Calculated properties

Al diffusion in bulk Ir / PBEsol (remark: the same calculation in r2SCAN missed its lab check) / sum of migration energy and any defect formation energy 4.45 eV
Co diffusion along the Σ17 (410)[001] symmetric tilt grain boundary in fcc Cu / r2SCAN (remark: this method missed its lab check) / Q = E_f + E_m along [001] (E_f = 0 if no defect must form) 0.68 eV / Q = E_f + E_m along [1-40] (E_f = 0 if no defect must form) 1.33 eV